LaFeRuGe2 (space group I-4m2), 99Ru Mössbauer spectrum
functional: DFT (r2SCAN)
Ru IS vs. Ru metal: -0.43 mm/s
Ru quadrupole interaction eQV_zz: -0.12 mm/s
EFG V_zz (Ru): -1.58 ×10²¹ V/m²
Ru-site field-gradient asymmetry parameter: 0.26

LaRuSn (space group Pnma), Ru-99 Moessbauer spectrometry
functional: DFT (r2SCAN)
Ru IS vs. Ru metal: -0.49 mm/s
Ru quadrupole interaction eQV_zz: 1.21 mm/s
EFG V_zz (Ru): 15.6 ×10²¹ V/m²
Ru-site field-gradient asymmetry parameter: 0.37

RuSn (space group Pm-3m), 99Ru Mössbauer spectrum
functional: DFT (r2SCAN)
Ru IS vs. Ru metal: -0.79 mm/s
Ru quadrupole interaction eQV_zz: 0.00 mm/s

GeRu2Zn2 (space group P4/mbm), Ru-99 Moessbauer spectrometry
functional: DFT (r2SCAN)
Ru IS vs. Ru metal: -0.51 mm/s
Ru quadrupole interaction eQV_zz: 0.29 mm/s
EFG V_zz (Ru): 3.75 ×10²¹ V/m²
Ru-site field-gradient asymmetry parameter: 0.24

AsGaRu2 (space group P4/mmm), Ru-99 Moessbauer spectrometry
functional: DFT (r2SCAN)
Ru IS vs. Ru metal: -0.67 mm/s
Ru quadrupole interaction eQV_zz: 0.04 mm/s
EFG V_zz (Ru): 0.55 ×10²¹ V/m²
Ru-site field-gradient asymmetry parameter: 0.00

CoIn2La6Ru (space group Fm-3m), Ru-99 Moessbauer spectrometry
functional: DFT (r2SCAN)
Ru IS vs. Ru metal: 0.10 mm/s
Ru quadrupole interaction eQV_zz: 0.00 mm/s

FeRuIrGe (space group F-43m), 99Ru Mössbauer spectrum
functional: DFT (r2SCAN)
Ru IS vs. Ru metal: -0.61 mm/s
Ru quadrupole interaction eQV_zz: 0.00 mm/s

In3RuSc (space group Pm-3m), Ru-99 Moessbauer spectrometry
functional: DFT (r2SCAN)
Ru IS vs. Ru metal: -0.63 mm/s
Ru quadrupole interaction eQV_zz: 0.05 mm/s
EFG V_zz (Ru): 0.66 ×10²¹ V/m²
Ru-site field-gradient asymmetry parameter: 0.00

K3RuO3 (space group Cmcm), 99Ru Mössbauer spectrum
functional: DFT (r2SCAN)
Ru IS vs. Ru metal: 0.23 mm/s
Ru quadrupole interaction eQV_zz: -1.55 mm/s
EFG V_zz (Ru): -20.1 ×10²¹ V/m²
Ru-site field-gradient asymmetry parameter: 0.41

InMgRu (space group Cmcm), Ru-99 Moessbauer spectrometry
functional: DFT (r2SCAN)
Ru IS vs. Ru metal: -0.67 mm/s
Ru quadrupole interaction eQV_zz: 0.35 mm/s
EFG V_zz (Ru): 4.50 ×10²¹ V/m²
Ru-site field-gradient asymmetry parameter: 0.17

B7RuSc3 (space group Cmcm), Ru-99 Moessbauer spectrometry
functional: DFT (r2SCAN)
Ru IS vs. Ru metal: -0.09 mm/s
Ru quadrupole interaction eQV_zz: -0.11 mm/s
EFG V_zz (Ru): -1.37 ×10²¹ V/m²
Ru-site field-gradient asymmetry parameter: 0.75

Br4Cl2K2Ru (space group C2/m), Ru-99 Moessbauer spectrometry
functional: r2SCAN+rVV10
Ru IS vs. Ru metal: -0.43 mm/s
Ru quadrupole interaction eQV_zz: 1.33 mm/s
EFG V_zz (Ru): 17.1 ×10²¹ V/m²
Ru-site field-gradient asymmetry parameter: 0.02

BaRu2In9 (space group P6/mmm), 99Ru Mössbauer spectrum
functional: DFT (r2SCAN)
Ru IS vs. Ru metal: -0.56 mm/s
Ru quadrupole interaction eQV_zz: 0.30 mm/s
EFG V_zz (Ru): 3.93 ×10²¹ V/m²
Ru-site field-gradient asymmetry parameter: 0.00

Mn3RuTa4 (space group Pmmm), Ru-99 Moessbauer spectrometry
functional: DFT (r2SCAN)
Ru IS vs. Ru metal: 0.11 mm/s
Ru quadrupole interaction eQV_zz: 0.26 mm/s
EFG V_zz (Ru): 3.32 ×10²¹ V/m²
Ru-site field-gradient asymmetry parameter: 0.34

CoRuScSi2 (space group I-4m2), Ru-99 Moessbauer spectrometry
functional: DFT (r2SCAN)
Ru IS vs. Ru metal: -0.17 mm/s
Ru quadrupole interaction eQV_zz: 0.22 mm/s
EFG V_zz (Ru): 2.90 ×10²¹ V/m²
Ru-site field-gradient asymmetry parameter: 0.00

Li3O4Ru (space group P2/c), Ru-99 Moessbauer spectrometry
functional: DFT (r2SCAN)
Ru IS vs. Ru metal: 0.06 mm/s
Ru quadrupole interaction eQV_zz: 0.10 mm/s
EFG V_zz (Ru): 1.35 ×10²¹ V/m²
Ru-site field-gradient asymmetry parameter: 0.45